Compound	Space group	System	Method	Remark	Result
(11-20)-oriented In2AlN3 surface	P-3m1, trigonal	4.7 Å film	r2SCAN meta-GGA	-	mean distance to the closest neighbouring atom 2.135 angstrom; vertical distance between the film's topmost and bottommost nuclei 3.356 angstrom; minimum atomic pair distance r_min 1.967 angstrom
(110)-oriented Sr3YZn4 surface	P4/mmm, tetragonal	13.2 Å film	r2SCAN meta-GGA	-	mean distance to the closest neighbouring atom 3.129 angstrom; vertical distance between the film's topmost and bottommost nuclei 11.27 angstrom; minimum atomic pair distance r_min 2.798 angstrom
(100)-oriented CuAl2-type dichromium boride surface	-	5.1 Å film	r2SCAN meta-GGA	doubtful	mean distance to the closest neighbouring atom 2.114 angstrom; vertical distance between the film's topmost and bottommost nuclei 4.491 angstrom; minimum atomic pair distance r_min 2.058 angstrom
(110)-oriented IrNi3 surface	P4/mmm, tetragonal	5.5 Å film	r2SCAN meta-GGA	-	mean distance to the closest neighbouring atom 2.433 angstrom; vertical distance between the film's topmost and bottommost nuclei 3.684 angstrom; minimum atomic pair distance r_min 2.390 angstrom
Sn2SSe3	Pmn21, orthorhombic	ultrathin sheet, 1 layer	HSE06+D3	-	mean distance to the closest neighbouring atom 2.636 angstrom; distance between the outermost atomic planes 3.164 angstrom; lattice parameter a 3.771 angstrom; lattice constant b 6.522 angstrom
Ba2GeNAs	P21/m	(010) surface, 8.4 Å film	HSE06 hybrid DFT	-	mean distance to the closest neighbouring atom 2.320 angstrom; vertical distance between the film's topmost and bottommost nuclei 6.976 angstrom; minimum atomic pair distance r_min 1.755 angstrom
(100)-oriented Fe4ZnGa surface	C2/m, monoclinic	14.0 Å film	GGA-PBEsol	-	mean distance to the closest neighbouring atom 2.401 angstrom; vertical distance between the film's topmost and bottommost nuclei 12.29 angstrom; minimum atomic pair distance r_min 2.307 angstrom
(010)-oriented CoCu5Al4 surface	C2/m, monoclinic	7.9 Å film	r2SCAN meta-GGA	-	mean distance to the closest neighbouring atom 2.440 angstrom; vertical distance between the film's topmost and bottommost nuclei 6.221 angstrom; minimum atomic pair distance r_min 2.384 angstrom
(10-10)-oriented Fe6SiGe2 surface	P-62m, hexagonal	11.2 Å film	GGA-PBEsol	-	mean distance to the closest neighbouring atom 2.349 angstrom; vertical distance between the film's topmost and bottommost nuclei 9.736 angstrom; minimum atomic pair distance r_min 2.258 angstrom
(11-20)-oriented MgYAlGe2 surface	P3m1, trigonal	4.2 Å film	r2SCAN meta-GGA	-	mean distance to the closest neighbouring atom 2.601 angstrom; vertical distance between the film's topmost and bottommost nuclei 2.415 angstrom; minimum atomic pair distance r_min 2.497 angstrom
(100)-oriented BaBF5 surface	Pmn21, orthorhombic	9.9 Å film	HSE06 hybrid DFT	-	mean distance to the closest neighbouring atom 1.717 angstrom; vertical distance between the film's topmost and bottommost nuclei 9.262 angstrom; minimum atomic pair distance r_min 1.365 angstrom
AgInSe2	Pna21	(010) surface, 4.3 Å film	HSE06 hybrid DFT	-	mean distance to the closest neighbouring atom 2.514 angstrom; vertical distance between the film's topmost and bottommost nuclei 3.088 angstrom; minimum atomic pair distance r_min 2.489 angstrom